Calculated properties

When the reaction Al(dmae)* + 2 F* → Al vacancy + AlF2(dmae)(g) (dmae = 2-dimethylaminoethoxide) at a top Al atom (originally bonded to 5 F) on 5-coordinate surface site on α-AlF3(01-12) (1.92 nm^2 surface supercell) is calculated with ωB97M-V//r²SCAN+rVV10 (remark: not checked against measurements), the desorption energy of the etch product is 5.64 eV.
We ran rev-vdW-DF2//r²SCAN+rVV10 on the reaction Hf(acnac)* + 3 F* → Hf vacancy + HfF3(acnac)(g) (acnac = 4-iminopent-2-en-2-olate) at a top Hf atom (originally bonded to 6 F; already out on the surface, 6.3 Å from its lattice site) on fluorinated m-HfO2(-111), F areal density 18.3 × 10¹⁴ cm⁻² (rebuilt surface, 1.31 nm² simulation cell) (remark: not checked against measurements; the surface has many rebuilt forms, and lower ones may exist; the surface is metastable, as it has a lower form) and found that its desorption energy of the etch product is 2.37 eV.
We ran rev-vdW-DF2//r²SCAN+rVV10 on the reaction ZrBr4* → Zr vacancy + ZrBr4(g) at a top Zr atom (originally bonded to 6 F) on a-ZrF4 (1.39 nm^2 surface supercell) (remark: not checked against measurements; a state may be metastable; one site of one small amorphous model) and found that its desorption energy of the etch product is 0.60 eV.